Computed values

Hf7SiO16 in P1, #1 by SCAN -> enthalpy of formation -3.60 eV/atom
FeB-type YPt by DFT-r2SCAN -> ρ_calc 10.69 g/cc, energy above the lowest-energy combination of other phases -95 meV atom⁻¹, cohesive energy (E_coh) 6.25 eV/atom, density of states at the Fermi level 0.57 per eV per atom
NaNdPdO3 in C2/m, #12 by DFT-r2SCAN (remark: 4f moments left out) -> magnetic moment 0.00 μB per atom
CaCuSi2 in P21/m, #11 by DFT-r2SCAN -> ρ_calc 3.77 g/cc, energy above the lowest-energy combination of other phases 34 meV atom⁻¹, cohesive energy (E_coh) 4.26 eV/atom, density of states at the Fermi level 0.17 per eV per atom
VCr in Pm-3m, #221 by DFT-PBEsol -> B0 239 GPa
Na5Hf2F13 in C2/m, #12 by DFT-r2SCAN -> self-trapped hole level depth 4.92 eV, hole self-trapping energy 1.981 eV
(201) Y2MgGe2 surface in P4/mbm, #127 by DFT-PBEsol -> workfunction 3.76 eV
BSe in R-3m, #166 by DFT-HSE06 -> calculated lowest direct bandgap 3.97 eV